Simulation summary

## ordered ZnS₀.₇₅Se₀.₂₅ [P3m1], uniaxial strain ε = -2% along [11-20]
GGA-PBEsol results
unit cell dimension a: 3.839 Å
c: 12.62 Å
calculated density: 4.569 g/cm^3
mean nearest-neighbour (NN) spacing: 2.328 Å
shortest Zn–neighbor distance in the first coordination shell: 2.308 Å
longest center-to-vertex distance in the Zn coordination polyhedron: 2.440 Å

## YSc₄In₂N₇ [Cm]
GGA-PBEsol results
unit cell dimension a: 14.11 Å
cell length b: 3.253 Å
c: 7.902 Å
calculated density: 5.874 g/cm^3
mean nearest-neighbour (NN) spacing: 2.244 Å
conventional unit-cell parameter β: 111.7 deg

## Mn₃Sn [P6₃/mmc], spin polarization neglected
GGA-PBEsol results
unit cell dimension a: 5.385 Å
c: 4.103 Å
calculated density: 9.137 g/cm^3
mean nearest-neighbour (NN) spacing: 2.456 Å

## Ga₃Al₃P₅As [Pmm2], uniaxial strain ε = +1% along [100]
GGA-PBE results
unit cell dimension a: 3.963 Å
cell length b: 11.77 Å
c: 5.507 Å
calculated density: 3.360 g/cm^3
mean nearest-neighbour (NN) spacing: 2.392 Å
shortest Al–neighbor distance in the first coordination shell: 2.375 Å

## Ag3Cu3Sn2 [Pm], -0.75% biaxial strain in the (001) plane
GGA-PBEsol results
unit cell dimension a: 4.803 Å
cell length b: 4.406 Å
c: 6.075 Å
calculated density: 9.710 g/cm^3
mean nearest-neighbour (NN) spacing: 2.676 Å
shortest Sn–neighbor distance in the first coordination shell: 2.671 Å

## cubic cesium iodide
GGA-PBE results
unit cell dimension a: 4.664 Å
calculated density: 4.251 g/cm^3
mean nearest-neighbour (NN) spacing: 4.040 Å
measured: a = 4.56 Å (CsCl type (B2), 298 K), density 4.51 g/cm³ (cubic, 298 K)

## Sn₂CO₂ [I-4m2], under 3 GPa pressure
GGA-PBEsol results
unit cell dimension a: 3.462 Å
c: 11.51 Å
calculated density: 6.774 g/cm^3
mean nearest-neighbour (NN) spacing: 2.026 Å
shortest O–neighbor distance in the first coordination shell: 1.999 Å
longest center-to-vertex distance in the O coordination polyhedron: 1.999 Å

## 2H-PbI2 [P-3m1], +1.5% biaxial strain in the (0001) plane
rev-vdW-DF2 results
unit cell dimension a: 4.640 Å
c: 6.916 Å
calculated density: 5.937 g/cm^3
mean nearest-neighbour (NN) spacing: 3.260 Å
shortest I–neighbor distance in the first coordination shell: 3.260 Å
longest center-to-vertex distance in the I coordination polyhedron: 3.260 Å
measured: unstrained PbI2 (CdI2 type, P-3m1): a = 4.555, c = 6.977 Å (298 K); unstrained PbI2 (hexagonal (brucite type), P-3m1): density 6.16 g/cm³

## ScCu4In3O8 [C2/m]
GGA-PBE results
unit cell dimension a: 11.82 Å
cell length b: 3.317 Å
c: 11.53 Å
calculated density: 5.746 g/cm^3
mean nearest-neighbour (NN) spacing: 1.941 Å
conventional unit-cell parameter β: 99.47 deg

## Mn₂Ir₄HgGe [R-3m], -1.5% (0001) biaxial strain
GGA-PBE results
unit cell dimension a: 4.313 Å
c: 21.97 Å
calculated density: 16.21 g/cm^3
mean nearest-neighbour (NN) spacing: 2.573 Å
shortest Mn–neighbor distance in the first coordination shell: 2.563 Å
longest center-to-vertex distance in the Mn coordination polyhedron: 3.125 Å

## Co2Ni2SiGe3 [Pm]
GGA-PBEsol results
unit cell dimension a: 5.265 Å
cell length b: 3.271 Å
c: 5.842 Å
calculated density: 7.943 g/cm^3
mean nearest-neighbour (NN) spacing: 2.298 Å
conventional unit-cell parameter β: 90.10 deg

## MgZn₅O₆ [P-4m2]
GGA-PBE results
unit cell dimension a: 3.278 Å
c: 13.80 Å
calculated density: 5.008 g/cm^3
mean nearest-neighbour (NN) spacing: 2.000 Å

## YSc₄N₅ [Immm]
GGA-PBE results
unit cell dimension a: 3.243 Å
cell length b: 4.611 Å
c: 16.26 Å
calculated density: 4.628 g/cm^3
mean nearest-neighbour (NN) spacing: 2.256 Å
shortest N–neighbor distance in the first coordination shell: 2.237 Å

## CaAu₂ZrSn₂ [R3m]
GGA-PBE results
unit cell dimension a: 4.678 Å
c: 23.27 Å
calculated density: 8.614 g/cm^3
mean nearest-neighbour (NN) spacing: 2.818 Å

## TiSSe [P-3m1], uniaxial strain ε = -1% along [1-100]
PBE+D3(BJ) results
unit cell dimension a: 3.388 Å
c: 11.43 Å
calculated density: 4.617 g/cm^3
mean nearest-neighbour (NN) spacing: 2.468 Å
shortest Ti–neighbor distance in the first coordination shell: 2.414 Å
longest center-to-vertex distance in the Ti coordination polyhedron: 2.528 Å

## aluminum nitride [F-43m]
GGA-PBEsol results
unit cell dimension a: 4.378 Å
calculated density: 3.245 g/cm^3
mean nearest-neighbour (NN) spacing: 1.896 Å
measured: a = 4.38 Å (zincblende); AlN (P63mc): density 3.3 g/cm³ (ceramic, 99% purity)

## Ti₂TaPd₃Si₃ [Amm2]
r²SCAN results
unit cell dimension a: 3.748 Å
cell length b: 11.08 Å
c: 6.440 Å
calculated density: 8.448 g/cm^3
mean nearest-neighbour (NN) spacing: 2.499 Å
shortest Ta–neighbor distance in the first coordination shell: 2.641 Å

## GaAlO₃ [R-3], under 1.5 GPa pressure
GGA-PBEsol results
unit cell dimension a: 4.877 Å
c: 13.23 Å
calculated density: 5.292 g/cm^3
mean nearest-neighbour (NN) spacing: 1.879 Å
shortest O–neighbor distance in the first coordination shell: 1.871 Å
longest center-to-vertex distance in the O coordination polyhedron: 2.097 Å

## In₆PAs₄Sb [R3], uniaxial strain ε = -1% along [1-100]
GGA-PBE results
unit cell dimension a: 7.552 Å
c: 21.67 Å
calculated density: 5.276 g/cm^3
mean nearest-neighbour (NN) spacing: 2.652 Å
shortest As–neighbor distance in the first coordination shell: 2.670 Å
longest center-to-vertex distance in the As coordination polyhedron: 2.702 Å

## Nb₂VRe₃Ge₃ [Ima2]
GGA-PBE results
unit cell dimension a: 7.097 Å
cell length b: 11.62 Å
c: 6.821 Å

## Mn₂VSbTe₅, two-dimensional (2D) nanosheet
GGA-PBEsol results
unit cell dimension a: 4.015 Å
mean nearest-neighbour (NN) spacing: 2.812 Å
geometric thickness (center to center of the outermost atoms): 13.44 Å
shortest Sb–neighbor distance in the first coordination shell: 2.933 Å
longest center-to-vertex distance in the Sb coordination polyhedron: 3.153 Å

## YPbPS [P4/mmm], -4.5% (001) biaxial strain
GGA-PBE results
unit cell dimension a: 3.923 Å
c: 5.916 Å
calculated density: 6.551 g/cm^3
mean nearest-neighbour (NN) spacing: 2.774 Å
shortest Y–neighbor distance in the first coordination shell: 2.774 Å
longest center-to-vertex distance in the Y coordination polyhedron: 2.958 Å

## Pb₂MnN₂ [I4/mmm]
rev-vdW-DF2 results
unit cell dimension a: 3.537 Å
c: 15.26 Å
calculated density: 8.649 g/cm^3
mean nearest-neighbour (NN) spacing: 2.101 Å

## Mg₂GeSiN₄ [Pc], uniaxial strain ε = -0.8% along [100]
GGA-PBEsol results
unit cell dimension a: 5.044 Å
cell length b: 6.569 Å
c: 5.385 Å
calculated density: 3.823 g/cm^3
mean nearest-neighbour (NN) spacing: 1.856 Å
shortest N–neighbor distance in the first coordination shell: 1.747 Å